| compound | symmetry | functional | crystal density [g/cc] | formation energy with respect to competing phases [meV atom⁻¹] | cohesive energy per atom [eV per atom] |
|---|---|---|---|---|---|
| InAl2N3 | Cmc21 | r²SCAN+rVV10 | 4.94 | 5 | 5.25 |